Calculations on the indium–vacancy pair (InSi–VSi) in silicon (charge -2, spin 1/2, about C2h symmetry, nucleus: Si with 4 Si at 2.35 to 2.36 Å, 3.91 Å from the atom with the most spin, mean of 4 alike) with HSE06 (remark: the isotropic part lacks core polarization) yield a weakest principal silicon-29 hyperfine coupling of -7.20 MHz, a ²⁹Si hyperfine parameter A2 (principal values ordered by magnitude) of -7.48 MHz and a ²⁹Si A-tensor eigenvalue of greatest magnitude of -13.1 MHz.